MgAu5Ag2 (I4/mmm), under biaxial strain of -1.5% in the (100) plane
functional: PET-OMAD-S (machine-learned potential)
ΔE vs. the undeformed cell: 3.377 meV per atom
half-trace of the in-plane stress tensor (compression negative): -2.257 GPa

Mg4IrPtAl2 (P-6m2), +2% biaxial strain in the (0001) plane, other dimensions held
functional: r²SCAN
remark: doubtful
ΔE vs. the undeformed cell: 12.20 meV per atom